Simulation summary

With DFT-PBEsol, we obtain for AgPdSn in I4/mmm (on the lattice of AgAuSn) a DOS within ~0.2 eV of EF of 0.432 states/eV per atom.

With DFT-HSE06, we obtain for Zn2ScAl3O8 in R-3m (+1.6% biaxial strain in the (0001) plane) a calculated energy gap of 5.3 eV.